First-principles data

Crystal; System; Method; Remark; Result
SiH3SiH2SiH2 adsorbed on the F-precovered Si-terminated C54-TiSi2(111) surface (15.4 F/nm²); slab area 1.36 × 10⁻¹⁴ cm² per cell; rev-vdW-DF2; "the surface itself rearranges; the layer rearranges into a lower form than its reference; the layer has a lower arrangement that the search missed; may include a further rebuilding of the surface"; "net Bader charge on the adsorbate 0.28 e; work function change on adsorption -0.33 eV; highest harmonic wavenumber of the adsorbate 2182 cm-1"
CH3CH2O adsorbed on Ru(0001) precovered with 2.9 tmm per nm²; 1.02 nm² cell, tmm: trimethylenemethane; rev-vdW-DF2; -; "net Bader charge on the adsorbate -0.53 e; work function change on adsorption -0.13 eV; highest harmonic wavenumber of the adsorbate 3022 cm-1"
atomic H on H-precovered (13.8 nm⁻²) Al/Rh-terminated RhAl(110); slab area 1.01 × 10⁻¹⁴ cm² per cell; rev-vdW-DF2; -; "net Bader charge on the adsorbate -0.30 e; work function change on adsorption -0.11 eV; highest harmonic wavenumber of the adsorbate 1757 cm-1"
fluorinated α-Al2O3(1-102) (8.2 nm⁻² terminal F, 8.2 nm⁻² bridging F) with adsorbed O2; not dissociated, surface concentration 0.82E14 cm-2; r2SCAN+rVV10; the surface is metastable, as it has a lower form; "net Bader charge on the adsorbate 0.00 e; vacuum level shift on adsorption -0.06 eV; magnitude of the adsorbate's Hirshfeld spin moment 1.99 μB"